{"formula": "Ir8Al", "sg": "I4/mmm", "case": "(001) surface, 7.7 Å film", "xc": "r2SCAN", "E_vac − E_F [eV]": 5.43}
{"formula": "Sc4Pd2Ag", "case": "thin (0001)-oriented layer, with a thickness of about 15 Å, orientation given in the ordered crystal's own axes", "xc": "optB88-vdW", "E_vac − E_F [eV]": 2.78}
{"formula": "SrPt2In3(110) surface", "sg": "Cmcm, No. 63", "case": "20.2 Å thin film", "xc": "HSE06", "E_vac − E_F [eV]": 2.40}
{"formula": "YPd2Si2", "case": "thin (100)-oriented layer, roughly 8 Å in thickness, outermost Pd sites occupied by Ni", "xc": "v2-sregTM", "E_vac − E_F [eV]": 4.20}
{"formula": "La3CSb(10-10) surface", "sg": "P63/mmc, No. 194", "case": "18.1 Å thin film", "xc": "HISS", "E_vac − E_F [eV]": 3.04}
{"formula": "TiTa2Ge3Si3(001) surface", "sg": "C2, No. 5", "case": "20.0 Å thin film", "xc": "LDA", "E_vac − E_F [eV]": 4.48}
{"formula": "Ta4FeCo(100) surface", "sg": "I422, No. 97", "case": "9.0 Å thin film", "xc": "PBEsol", "E_vac − E_F [eV]": 3.80}
{"formula": "Nb2Sn3(010) surface", "sg": "Cmce, No. 64", "case": "10.1 Å thin film", "xc": "HSE03", "E_vac − E_F [eV]": 4.84}
{"formula": "Hf3ZrRh2", "sg": "P4/mmm", "case": "(110) surface, 6.9 Å film", "xc": "r2SCAN+D3(BJ)+SOC", "E_vac − E_F [eV]": 3.94}
{"formula": "CaNiGe", "sg": "P4/nmm", "case": "(100) surface, 8.3 Å film", "xc": "HISS", "E_vac − E_F [eV]": 3.31}
{"formula": "Y2PdGe(110) surface", "sg": "P21/m, No. 11", "case": "10.0 Å thin film", "xc": "r2SCAN+SOC", "E_vac − E_F [eV]": 4.27}
{"formula": "Au2Al", "sg": "Fm-3m", "case": "(110) surface, 8.5 Å film", "xc": "HSE06", "remark": "doubtful", "E_vac − E_F [eV]": 4.65}
{"formula": "CaZn2Al2", "case": "thin (100)-oriented layer, roughly 8 Å in thickness, outermost Al sites occupied by Ge", "xc": "LDA", "E_vac − E_F [eV]": 4.04}
{"formula": "RhPt2Bi4", "case": "(001) film, about 12 Å thick (on the ordered crystal's own axes), with Sb for the outermost Bi", "xc": "HSE06", "E_vac − E_F [eV]": 4.68}
{"formula": "LuMn2Ge2(100) surface", "sg": "I4/mmm, No. 139", "case": "7.7 Å thin film", "xc": "PBEsol", "E_vac − E_F [eV]": 4.34}
{"formula": "CaMgIn(10-10) surface", "sg": "P-62m, No. 189", "case": "20.7 Å thin film", "xc": "HSE06", "E_vac − E_F [eV]": 3.12}